Simulation summary

- H_i near the a-ZrO₂/a-Al₂O₃ interface, 0.6 Å into the amorphous Al2O3 from interface 1, bonded to 1 O at charge +1, bonded to 1 Al + 1 Zr at charge -1: HISS (remark: one site in one model; shallow levels aren't counted) most stable defect charge state with the Fermi energy at the amorphous ZrO₂ valence-band edge 1 e, stable charge state with the Fermi level at the conduction band minimum of a-ZrO₂ -1 e